Computed values

According to HSE, CuGe2P3 (Cc) has a calculated electronic band gap of 0.64 eV. Measurements on CuGe2P3 (phase not stated) find a band gap of 0.9 eV (298 K).
At the HSE level, Ca3GeS4 (Pmmn) shows a calculated electronic band gap of 2.95 eV.